Computed values

CaLa4P5 (space group Immm, orthorhombic) | r2SCAN+rVV10 | computed band gap: 0.00 eV